Task: estimate the r2SCAN+rVV10 result for a vacuum-separated ZrO2 (111) slab containing 5 cation planes and constructed from the non-centrosymmetric orthorhombic structure (space group Pca2_1) (polar axis c, with 2 × (O replaced by NH) on each face per 46 Å² cell) (remark: not checked against measurements).
Answer: average nearest-neighbour bond length in cation plane 1 starting from the polarisation's positive face 2.147 Å, average nearest-neighbour bond length in cation plane 2 starting from the polarisation's positive face 2.139 Å, average nearest-neighbour bond length in cation plane 3 starting from the polarisation's positive face 2.140 Å, average nearest-neighbour bond length in cation plane 4 starting from the polarisation's positive face 2.153 Å and average nearest-neighbour bond length in cation plane 5 starting from the polarisation's positive face 2.133 Å

Q: What does r2SCAN+rVV10 give for a vacuum-separated HfO2 (110) slab containing 8 cation planes and constructed from the non-centrosymmetric orthorhombic structure (space group Pca2_1) (polar axis c, bare) (remark: not checked against measurements)?
A: The mean nearest-neighbor cation–anion distance in cation layer 1 from the surface (two-face average) is 2.060 Å, the mean nearest-neighbor cation–anion distance in cation layer 2 from the surface (two-face average) is 2.126 Å, the mean nearest-neighbor cation–anion distance in cation layer 3 from the surface (two-face average) is 2.126 Å and the mean nearest-neighbor cation–anion distance in cation layer 4 from the surface (two-face average) is 2.131 Å.